At the DFT-r2SCAN level, Co at the Σ7 (321)[-111] symmetric tilt grain boundary in fcc Cu (substituting for Cu 1.8 Å from the boundary plane, one solute atom per 0.96 nm²) (remark: this method missed its lab check) shows an E_seg relative to a substitutional site in bulk Cu (negative if bound) of 0.01 eV.